Simulation summary

| formula | symmetry | case | method | remark | result |
|---|---|---|---|---|---|
| α-cristobalite SiO$_2$(101) surface with 4.9 single silanol groups per nm² | - | band of the O-H stretch of hydrogen-bonded OH bonded to Si (the lower in wavenumber of 2 such; one mode per cell) at the reacting site after the step O-H* + SiMe3(NEt2) → O-SiMe2(NEt2)* + CH4, computational cell 1.6 nm² in area | r2SCAN+rVV10 | the product may have lower forms | mean length of the stretching bonds 1.031 Å; Cartesian force constant between the bond's two atoms (along the bond) 23.3 eV/Å²; hydrogen-bond length from H to N 1.62 Å |
| monoclinic HfO$_2$ | P2$_1$/c | S$_{O}$–V$_{O}$ pair, on O bonded to 3 Hf at 2.08 Å on average and O bonded to 3 Hf at 2.08 Å on average, magnetization 1 μB per cell at charge -1 and 0 μB per cell at charge -2 | r2SCAN | it has rearranged away from the named sites; one charge is never the lowest (negative U); the host also self-traps holes; such energies were too low in their lab check | vertical emission energy if radiative (hole capture at charge -2) 3.84 eV |
| diamond cubic Si | - | Bi$_{Si}$–Si$_{i}$ pair, charge 0, spin 1/2, about Cs symmetry, nucleus: Si with 3 Si at 2.29 to 2.34 Å and 1 Bi at 2.53 Å, part of the defect, 2.53 Å from the atom with the most spin | DD-PBE0 on HSE06 geometries | the isotropic part lacks core polarization | isotropic ²⁹Si hyperfine coupling a 5.59 MHz; axial ²⁹Si hyperfine coupling b (A∥ = a + 2b) -1.14 MHz |
| θ-Al2O3 | C2/m | F on O's site next to interstitial H, charge +1, spin 1/2, on the O site with 3 Al at a mean 1.83 Å, about C1 symmetry, nucleus: O with 4 Al at 1.82 to 2.02 Å, 2.3 Å from the atom with the most spin | DD-PBE0 on HSE06 geometries | this charge is never the stable one | isotropic ¹⁷O hyperfine coupling a -16.7 MHz; axial ¹⁷O hyperfine coupling b (A∥ = a + 2b) -3.87 MHz; quadrupole coupling eQVzz/h of ¹⁷O -1.07 MHz; net spin on the atom (in its Voronoi cell) 0.021 electrons |